First-principles data

formula  system  functional  remark  ETS − E_gas for permeation (TS: highest point of the easiest path through the glass, gas: free-gas reference state) [eV]  Ea for diffusion (highest transition state on the easiest route through the glass vs. the most stable site) [eV]  ZPE correction to the permeation barrier [eV]
organosilicate glass (SiCOH) with CH3/Si = 2/3 (Si₂₇C₁₈O₄₅H₅₄ model)  one H2O molecule, at one cell's bottleneck, centred 1.61 Å from the nearest atom of the undisturbed glass, closest contact H to O 2.07 Å  r²SCAN+rVV10  not checked against measurements; the glass is a bond-switching model; a lower path may be missing  -0.15  0.32  0.07